## Au3Se2 (P4mm)
PBE results
density of states within about 0.2 eV of the Fermi energy: 0.510 states/eV per atom

## hexagonal NiSi (P63/mmc, #194), starting model isostructural with NiAs
vdW-DF2 results
density of states within about 0.2 eV of the Fermi energy: 0.511 states/eV per atom
energy difference ΔE with respect to the P213 phase: -105.0 meV per atom

## orthorhombic ordered Hf0.75Zr0.25N (Cmmm, #65), (001) plane strained biaxially by +2%
PBE results
density of states within about 0.2 eV of the Fermi energy: 0.333 states/eV per atom
E_strained − E_unstrained: 14.15 meV per atom
half-trace of the in-plane stress tensor (compression negative): 9.404 GPa

## hexagonal WSb (P-6m2, #187), 10 GPa
PBEsol results
density of states within about 0.2 eV of the Fermi energy: 0.856 states/eV per atom
average band velocity magnitude at EF: 5.346 10⁵ m/s

## orthorhombic NbMo (Cmmm, #65)
LDA results
density of states within about 0.2 eV of the Fermi energy: 0.587 states/eV per atom
average band velocity magnitude at EF: 8.175 10⁵ m/s

## monoclinic Pt2PdNiGe4 (Pm, #6), uniaxial strain ∥ [001]: -4.5%
PBEsol results
density of states within about 0.2 eV of the Fermi energy: 0.259 states/eV per atom
E_strained − E_unstrained: 13.38 meV per atom
longitudinal stress in uniaxial tension (+) or compression (−): -5.981 GPa

## trigonal WVS3Se (P3m1, #156)
optB88-vdW results
density of states within about 0.2 eV of the Fermi energy: 0.262 states/eV per atom
spin polarisation near the Fermi level: -31.36 %
highest spin magnetic moment among all atomic sites: 0.751 μ_B

## trigonal NiRhAsBi (P3m1, #156)
SCAN results
density of states within about 0.2 eV of the Fermi energy: 0.624 states/eV per atom
average band velocity magnitude at EF: 5.298 10⁵ m/s